wurtzite ZnO (P63mc), Bi-for-Zn substitution, charge +2, spin 1/2, about C3v symmetry, nucleus: Zn with 4 O at 1.93 to 2.08 Å, 2.08 Å from the atom with the most spin, mean of 3 alike / DFT-HSE06 / quadrupole coupling eQVzz/h of ⁶⁷Zn 24.0 MHz / field-gradient asymmetry η 0.50 / net spin on the atom (in its Voronoi cell) 0.001 electrons / net s spin on the atom (in its PAW sphere) -0.001 electrons / net d spin on the atom (in its PAW sphere) 0.002 electrons